{"compound": "amorphous ternary oxide containing indium and gallium in a mole ratio of 1 to 5", "system": "Ga atom (neighbours O at 1.91, 1.96, 1.98 and 2.05 Å; H at 1.58 Å; nearest metal Ga at 2.91 Å; 1.58 Å from the defect) at an O vacancy with one H 2.2 Å away (charge -1; as H on metal; the missing O was bonded to 3 Ga; the metals nearest to the vacant site are Ga at 1.5 Å, Ga at 1.6 Å, Ga at 2.2 Å, In at 3.2 Å and Ga at 3.4 Å)", "method": "HSE06 ΔSCF on r2SCAN geometries", "remark": "not checked against measurements; a learned potential made the glass; metals trap two of the electrons, and in HSE06 such forms are almost never as stable as charge +1; without the cell's charged background, about 0.2 eV higher per unit of positive charge", "core-level Ga 2p binding-energy shift (relative to its element's mean in the defect-free film) [eV]": -0.29}
{"compound": "amorphous ternary oxide containing gallium and zinc in a mole ratio of 2 to 1", "system": "Ga atom (neighbours O at 1.93, 1.97, 1.98, 2.02 and 2.19 Å; H at 1.67 Å; nearest metal Ga at 2.81 Å; 1.67 Å from the defect) at interstitial H (charge -1; as H on metal; nearest metals Ga at 1.7 Å, Zn at 1.8 Å, Ga at 2.2 Å, Zn at 3.0 Å and Ga at 3.1 Å)", "method": "r2SCAN ΔSCF", "remark": "not checked against measurements; a learned potential made the glass; usually not the lowest form at this charge; without the cell's charged background, about 0.2 eV higher per unit of positive charge", "core-level Ga 2p binding-energy shift (relative to its element's mean in the defect-free film) [eV]": -1.00}